Computed values

formula	system	method	density of states within about 0.2 eV of the Fermi level [states/eV per atom]
LaAgAsF	(100) film, about 8 Å thick (on the ordered crystal's own axes), with H for the outermost F	WC	0.245